Calculated properties

Task: estimate the HSE06 with spin–orbit coupling result for B for Si in the film (site 1, with 1 Ni and 3 Si as neighbours) at a contact of amorphous Ni0.50Si0.50 on Si, sample 3.
Answer: segregation energy from the bulk -0.38 eV and shift of the electron barrier 0.045 eV

Q: What does HSE06 with spin–orbit coupling give for a-Ti0.50Si0.50/Si interface model 23 with B_Si in plane 4 (site 1, 4 Si in the first shell)?
A: The segregation energy from the bulk is -0.69 eV and the shift of the electron barrier is 0.740 eV.

Q: What does HSE06 with spin–orbit coupling give for substitutional P on Ge site 2 of plane 3, with 3 Ge and 1 Si nearest neighbors, in sample 3 of an amorphous Ni0.50(Si,Ge)0.50 contact to Si0.5Ge0.5?
A: The segregation energy from the bulk is -1.00 eV and the shift of the electron barrier is -0.451 eV.

Q: What does r²SCAN (VASP, unrelaxed, k points: 4) give for As for Si in plane 4 (site 1, with 4 Si as neighbours) at a contact of amorphous Co0.50Si0.50 on Si, sample 1?
A: The segregation energy from the bulk is -0.65 eV and the shift of the electron barrier is -0.570 eV.